compound; case; functional; remark; bond dissociation energy at 0 K [eV]
gas-phase dissociation MoO2Cl(NMe2) → MoO2Cl + NMe2; -; r2SCAN-D4//ωB97X-D3(BJ); not checked against measurements; 3.63
gas-phase dissociation InMe(NCO) → InMe + NCO; -; PBE0-D3(BJ)//ωB97X-D3(BJ); not checked against measurements; 2.65
the gas-phase dissociation LuF2 → LuF + F; -; PBE0-D3(BJ)//ωB97X-D3(BJ); not checked against measurements; 5.80
gas-phase dissociation SnH3(OMe) → SnH2(OMe) + H; -; PBE0-D3(BJ)//ωB97X-D3(BJ); not checked against measurements; 3.00
gas-phase dissociation Mg(OH)(OiPr) → Mg(OiPr) + OH; -; PBE0-D3(BJ)//ωB97X-D3(BJ); not checked against measurements; 4.36
the gas-phase dissociation MoO2Cl2(SMe2) → MoO2Cl(SMe2) + Cl; -; r2SCAN-D4//ωB97X-D3(BJ); not checked against measurements; 3.56
gas-phase dissociation Sc(OMe) → Sc + OCH3; -; ωB97M-V//ωB97X-D3(BJ); "not checked against measurements; unsure, as CCSD(T) disagrees"; 4.35
gas-phase RuOBr fragmenting into RuBr and atomic oxygen; -; B2GP-PLYP-D3(BJ)//ωB97X-D3(BJ); "not checked against measurements; a ground state's spin is unsure"; 4.82
gas-phase dissociation GeH2(thf) → GeH(thf) + H; thf: tetrahydrofuran; B2GP-PLYP-D3(BJ)//ωB97X-D3(BJ); not checked against measurements; 2.94
gas-phase HfCl2Br2 fragmenting into HfCl2Br and atomic bromine; -; PBE0-D3(BJ)//ωB97X-D3(BJ); not checked against measurements; 4.51
gas-phase dissociation SeCl(OEt) → SeCl + OEt; -; PBE0-D3(BJ)//ωB97X-D3(BJ); "not checked against measurements; a structure keeps a stray imaginary mode"; 2.19
gas-phase CrBr2 fragmenting into CrBr and atomic bromine; -; r2SCAN-D4//ωB97X-D3(BJ); not checked against measurements; 3.24